Calculated properties

At the DFT-r2SCAN level, Bi4Cd2Mg3Ba [P-3m1, no. 164] shows a volume of 31.2 Å³ per atom.
According to DFT-r2SCAN, CoGe [Pnma, no. 62] has a volume of 13.1 Å³ per atom.
According to DFT-r2SCAN, RhV6Hf [P4/nmm, no. 129] has a volume of 14.5 Å³ per atom.
According to r2SCAN+U+rVV10, VBi2O4 [I4/mmm, no. 139] has a volume of 14.6 Å³ per atom.